DFT results

thallium bismuth telluride (TlBiTe2) in R-3m was studied in r2SCAN+rVV10, where its modulus of rigidity equals 20 GPa and its elastic modulus (E) equals 51 GPa. Within r2SCAN, manganese phosphide (MnP) in Fm-3m is found to have a magnetization M of 1.93 Bohr magnetons per atom. When MnP (MnP type, Pnma) is measured, the saturation moment per atom is 0.65 μB (saturation magnetisation).